DFT results

| Crystal | Space group | Case | Method | ΔE_ads of undissociated NH3 at the r²SCAN level [eV] |
|---|---|---|---|---|
| ThSiO | Cmcm | (021) face | DFT-r2SCAN | -0.99 |
| cubic K2Sn2O3 | - | (201) face | DFT-r2SCAN | -1.16 |
| EuHfS3 | Pnma | (101) face | DFT-r2SCAN | -1.16 |
| TaCu6Ga4Al2 | Immm | (010) face | DFT-r2SCAN | -1.15 |